DFT results

* AgCu (space group P6_3/mmc): DFT (PBEsol) density of states N(E) averaged over approximately EF ± 0.2 eV 0.271 states/eV per atom, mean Fermi speed 8.020 10⁵ m/s
* Ba2TaSnO6 (space group P4/mmm), -0.75% uniaxial deformation along [110]: DFT (PBEsol) density of states N(E) averaged over approximately EF ± 0.2 eV 0.109 states/eV per atom, strain energy per atom 0.528 meV per atom, stress along the uniaxial loading direction (positive for tension) -1.571 GPa
* Rh2Sn3Pb (space group Fmm2), under an applied pressure of 12 GPa: DFT-LDA density of states N(E) averaged over approximately EF ± 0.2 eV 0.380 states/eV per atom
* MgRhZn (space group Amm2), +2% biaxial strain in the (100) plane: r2SCAN+rVV10 density of states N(E) averaged over approximately EF ± 0.2 eV 0.245 states/eV per atom
* Ti2NiAl3 (space group R-3m), using the Ti2PdAl3 cell parameters: HSE06 hybrid DFT (remark: doubtful: a missing or small moment may come from starting with too little spin, or none) density of states N(E) averaged over approximately EF ± 0.2 eV 0.621 states/eV per atom
* Pt2CuIn (space group Pmmm): SCAN+rVV10 density of states N(E) averaged over approximately EF ± 0.2 eV 0.258 states/eV per atom, mean Fermi speed 9.166 10⁵ m/s, ΔE (vs. I4/mmm phase) 45.63 meV per atom
* TaIrRhZn (space group I-4m2), +0.75% uniaxial deformation along [001]: OFR2 density of states N(E) averaged over approximately EF ± 0.2 eV 0.303 states/eV per atom, mean Fermi speed 7.040 10⁵ m/s, strain energy per atom 0.527 meV per atom, stress along the uniaxial loading direction (positive for tension) 1.275 GPa
* Sn7Si (space group R3m), (11-20) biaxial strain, ε = -0.75%: HSEsol density of states N(E) averaged over approximately EF ± 0.2 eV 0.032 states/eV per atom, strain energy per atom 1.188 meV per atom, half-trace of the in-plane stress tensor (compression negative) -0.801 GPa
* CdCoOS (space group P4/nmm): v2-sregTM density of states N(E) averaged over approximately EF ± 0.2 eV 0.241 states/eV per atom, near-EF spin polarization 30.65 %, largest atomic spin magnetic moment 0.690 μ_B
* fluorite-type PtSn2, (111) biaxial strain, ε = -1%: DFT (PBEsol) density of states N(E) averaged over approximately EF ± 0.2 eV 0.348 states/eV per atom, mean Fermi speed 8.634 10⁵ m/s, strain energy per atom 1.750 meV per atom, half-trace of the in-plane stress tensor (compression negative) -1.151 GPa
* ZrCoNiSi2 (space group I-4m2), -2% uniaxial deformation along [001]: OFR2 density of states N(E) averaged over approximately EF ± 0.2 eV 0.477 states/eV per atom, near-EF spin polarization 2.54 %, largest atomic spin magnetic moment 0.719 μ_B, strain energy per atom 3.258 meV per atom, stress along the uniaxial loading direction (positive for tension) -4.367 GPa
* TiAl2Si (space group I-4m2), using the ZrAl2Si cell parameters: TPSS density of states N(E) averaged over approximately EF ± 0.2 eV 0.296 states/eV per atom, mean Fermi speed 2.871 10⁵ m/s
* Lu2Co2Al (space group Immm): optB88-vdW density of states N(E) averaged over approximately EF ± 0.2 eV 0.747 states/eV per atom
* CoNiZn2 (space group P4/mmm): DFT (PBEsol) density of states N(E) averaged over approximately EF ± 0.2 eV 0.627 states/eV per atom, mean Fermi speed 2.964 10⁵ m/s, arithmetic mean of the Voigt and Reuss shear moduli 76.25 GPa, E_VRH 200.6 GPa, C11 321.8 GPa, C12 60.34 GPa
* La4Zn3Ga (space group R-3m): HSEsol+SOC density of states N(E) averaged over approximately EF ± 0.2 eV 0.839 states/eV per atom
* Ca2IrRhN2 (space group Pmmm): vdW-DF density of states N(E) averaged over approximately EF ± 0.2 eV 0.452 states/eV per atom
* Ti2NiAg (space group Fm-3m), using the Sc2NiAg cell parameters: SCAN density of states N(E) averaged over approximately EF ± 0.2 eV 0.721 states/eV per atom, mean Fermi speed 3.013 10⁵ m/s, near-EF spin polarization -0.95 %, largest atomic spin magnetic moment 0.791 μ_B
* HfRhSi2 (space group Pmn2_1): TM density of states N(E) averaged over approximately EF ± 0.2 eV 0.379 states/eV per atom
* CoPdAg2In (space group P3m1): r2SCAN meta-GGA density of states N(E) averaged over approximately EF ± 0.2 eV 0.495 states/eV per atom, near-EF spin polarization -25.52 %, largest atomic spin magnetic moment 2.089 μ_B
* Ti2NbMoN4 (space group P-6m2): optB88-vdW density of states N(E) averaged over approximately EF ± 0.2 eV 0.675 states/eV per atom
* TiB (space group Cmcm): rSCAN density of states N(E) averaged over approximately EF ± 0.2 eV 0.482 states/eV per atom, mean Fermi speed 4.100 10⁵ m/s
* Au2In3Sn (space group R3m): TPSS density of states N(E) averaged over approximately EF ± 0.2 eV 0.361 states/eV per atom
* LaNiAl4Ge2 (space group R-3m): v2-sregTM density of states N(E) averaged over approximately EF ± 0.2 eV 0.223 states/eV per atom
* YFe2SiP (space group I4mm): DFT-LDA density of states N(E) averaged over approximately EF ± 0.2 eV 0.532 states/eV per atom